Computed values

BaMnCoP2 (100) surface (I-4m2), 5.7 Å slab / DFT (r2SCAN) (remark: doubtful) / magnetic moment per atom 0.66 Bohr magnetons per atom
BaMnP2S8 (11-20) surface (P-3), 8.7 Å slab / DFT (r2SCAN) (remark: doubtful) / magnetic moment per atom 0.31 Bohr magnetons per atom
RbVBr3, film, in (10-10) orientation,, t ≈ 13 Å, outermost Rb atoms replaced with K / hybrid DFT (HSE06) / magnetic moment per atom 0.60 Bohr magnetons per atom
Mn3Ga2Al2, (100) film, about 8 Å thick (on the ordered crystal's own axes) / HISS / magnetic moment per atom 1.50 Bohr magnetons per atom
Ru2Co5, film, in (0001) orientation,, thickness ≈ 14 Å, indexed as {111} in the underlying cubic cell, Fe substituted for the outermost Ru / DFT (r2SCAN) / magnetic moment per atom 2.14 Bohr magnetons per atom
Co2NiCu (11-20) surface (P3m1), 4.9 Å slab / DFT (r2SCAN) / magnetic moment per atom 1.12 Bohr magnetons per atom
Fe2Ir5Ni2 (C2/m) / DFT (r2SCAN) (remark: not the ground state) / magnetic moment per atom 0.96 Bohr magnetons per atom
SnIrPtO6 (Cm) / DFT (LDA) / magnetic moment per atom 0.00 Bohr magnetons per atom